Computed values

## CoAl2 in P-3m1, #164
GGA-PBEsol results
remark: without LO-TO splitting
maximum zone-center phonon frequency (no LO-TO splitting): 351 1/cm

## YAlO3 (yttrium orthoaluminate) in P3m1, #156
PBE+D3(BJ) results
static k value: 13
experiment: YAlO3 (Pnma): static permittivity 16 (298 K)

## Sc4InN5 in R-3m, #166, +1% biaxial strain parallel to (0001)
MACE-MPA-0 (machine-learned potential) results
V/N: 12 Å3/atom

## orthorhombic MgGeN2 in Pna21, +3% biaxial strain in the (100) plane, other dimensions held
PET-MAD-S 1.6 (machine-learned potential) results
strain energy per atom: 23.30 meV/atom
average in-plane normal stress (+ tensile, − compressive): 9.979 GPa

## SrCaPt3O8 in R3m, #160, uniaxially strained by -2.4% along [11-20]
GGA-PBE results
a-axis length: 6.354 Å
c-axis lattice parameter: 15.91 Å
D_calc: 7.658 g/cm³
average nearest-neighbor distance: 2.089 Å
minimum distance from Sr to its nearest neighbors: 2.384 Å
maximum distance from Sr to its first-shell neighbors: 2.542 Å

## tetragonal zirconium dioxide, +1.5% biaxial strain parallel to (110)
GW (G0W0@PBE) results
calculated direct band gap: 5.520 eV
experiment: ZrO2 (tetragonal, P42/nmc): smallest direct gap 5.87 eV (film, nanostructure, 5 nm layers in Al2O3 nanolaminate, Al2O3 absorption subtracted, optical transmission and reflection)

## Ti2SeTe3 in P-3m1, #164
PBE+D3(BJ) results
D_calc: 6.222 g/cm³
average nearest-neighbor distance: 2.697 Å
a-axis length: 3.634 Å
c-axis lattice parameter: 26.02 Å
average of the 6 shortest interatomic distances from the Ti site: 2.719 Å

## CoNiSi4 in R-3m, #166
LDA results
average DOS within approximately ±0.2 eV of the Fermi level: 0.175 states/eV per atom

## L11 NiCu in R-3m, #166, -1.2% biaxial strain parallel to (0001)
GGA-PBEsol results
mean magnitude of the group velocity on the Fermi surface: 3.630 10⁵ m/s
strain energy per atom: 4.585 meV/atom
average in-plane normal stress (+ tensile, − compressive): -5.277 GPa

## Be2RuPt in P4/mmm, at 2 GPa
r²SCAN results
calculated bandgap energy: 0.0 eV

## PbSnSeTe in P4/mmm, -1% uniaxial strain along [110]
GGA-PBEsol results
V/N: 30 Å3/atom

## Ti2GeSi3 in C2, #5
PW91 results
calculated bandgap energy: 0.0 eV